First-principles data

crystal, method, specific grain boundary resistance [fΩ m²]
Σ9(221) grain boundary in Cu with substitutional S at the loose site and a vacancy at the tight site, "LDA (SIESTA, on a learned potential's structure, single-ζ)", 0.7663